Computed values

With DFT (r2SCAN), we obtain for hexagonal Re1 Si1 Zr1 (P6̄2m) a ρ of 10.56 g/cm³, an E_coh of 6.80 eV atom⁻¹ and a Fermi-level density of states of 0.24 per eV per atom.

With DFT (r2SCAN), we obtain for ZnSc2O2 (I4/mmm) a ρ of 4.25 g/cm³, an E_hull (compound itself excluded from the hull) of 222 meV atom⁻¹, an E_coh of 5.53 eV atom⁻¹ and a Fermi-level density of states of 0.18 per eV per atom.

Calculations on orthorhombic Rh4 Sc5 Si6 (Immm) with r²SCAN+rVV10 yield a ρ of 5.49 g/cm³, an E_hull (compound itself excluded from the hull) of 10 meV atom⁻¹, an E_coh of 5.96 eV atom⁻¹ and a Fermi-level density of states of 0.44 per eV per atom.

When MgSiP2 (I-42d) is measured, the density is 2.296 g/cm³ (chalcopyrite, X-ray). Calculations on chalcopyrite magnesium silicon diphosphide (I4̄2d) with r²SCAN+rVV10 yield a ρ of 2.29 g/cm³, an E_hull (compound itself excluded from the hull) of -78 meV atom⁻¹ and an E_coh of 3.95 eV atom⁻¹.

Calculations on monoclinic Ba1 Cu1 F7 Zn1 (P2₁/c) with r²SCAN+U yield a ρ of 5.16 g/cm³ and an E_hull (compound itself excluded from the hull) of -18 meV atom⁻¹.

With r²SCAN+rVV10, we obtain for ZrSnO4 (Cmmm) a ρ of 6.10 g/cm³, an E_hull (compound itself excluded from the hull) of 48 meV atom⁻¹ and an E_coh of 6.30 eV atom⁻¹.

Experiment gives BaTiO3 (P4mm) a density of 6.02 g/cm³ (tetragonal, calculated from crystal structure). Calculations on tetragonal BaTiO3 (P4mm) with DFT (r2SCAN) yield a ρ of 5.97 g/cm³, an E_hull (compound itself excluded from the hull) of -39 meV atom⁻¹ and an E_coh of 6.46 eV atom⁻¹.

With DFT (r2SCAN), we obtain for Sr2CuTeO6 (I4/m) a ρ of 6.13 g/cm³, an E_hull (compound itself excluded from the hull) of -3 meV atom⁻¹ and an E_coh of 4.70 eV atom⁻¹.

With r²SCAN+U, we obtain for triclinic Cu5 O13 Tl1 V3 (P1̄) a ρ of 5.47 g/cm³ and an E_hull (compound itself excluded from the hull) of 3 meV atom⁻¹.

In the lab, GaPO4 (trigonal, P3121) shows a density of 3.567 g/cm³. With DFT (r2SCAN), we obtain for tetragonal gallium(III) phosphate (I4̄) a ρ of 3.07 g/cm³, an E_hull (compound itself excluded from the hull) of 7 meV atom⁻¹ and an E_coh of 5.21 eV atom⁻¹.

With DFT (r2SCAN), we obtain for Fe8Al2Si (C2/m) a ρ of 6.66 g/cm³, an E_hull (compound itself excluded from the hull) of 41 meV atom⁻¹, an E_coh of 4.64 eV atom⁻¹ and a Fermi-level density of states of 0.58 per eV per atom.

With r²SCAN+rVV10, we obtain for rhombohedral Bi4 Se1 Te5 (R3̄m) a ρ of 7.58 g/cm³, an E_hull (compound itself excluded from the hull) of -1 meV atom⁻¹ and an E_coh of 2.85 eV atom⁻¹.

With DFT (r2SCAN), we obtain for kagome iron monostannide (P6/mmm) a ρ of 7.89 g/cm³, an E_hull (compound itself excluded from the hull) of 69 meV atom⁻¹, an E_coh of 3.89 eV atom⁻¹ and a Fermi-level density of states of 0.45 per eV per atom.

Calculations on orthorhombic Ge1 Ir3 La4 (Pmm2) with DFT (r2SCAN) yield a ρ of 10.11 g/cm³, an E_hull (compound itself excluded from the hull) of 53 meV atom⁻¹, an E_coh of 5.92 eV atom⁻¹ and a Fermi-level density of states of 0.51 per eV per atom.

Calculations on orthorhombic Dy2 Se2 Te1 (Immm) with hybrid DFT (HSE06) yield a ρ of 6.32 g/cm³ and an E_hull (compound itself excluded from the hull) of 10 meV atom⁻¹.

Calculations on Nd2Mg7 (R-3m) with r²SCAN+rVV10 yield a ρ of 3.25 g/cm³, an E_hull (compound itself excluded from the hull) of 59 meV atom⁻¹ and a Fermi-level density of states of 0.80 per eV per atom.